First-principles data

| Compound | Case | Method | Remark | Harmonic wavenumber [cm-1] |
|---|---|---|---|---|
| α-cristobalite SiO2(101) slab bearing 4.9 single silanols (≡Si-OH) per square nanometer of surface | band of the Si-O stretch of O bonded to Mo and Si (mixed with the Mo-O stretch of O bonded to Mo and Si; one mode per cell) at the reacting site after the step O-MoCl4* + NH3 → O-MoCl3(NH2)* + HCl (earlier: MoCl5 binds at O-H and loses Cl as HCl), 1.6 nm² per periodic cell | PBEsol | such values missed their lab check in r2SCAN+rVV10; the product may have lower forms | 975 |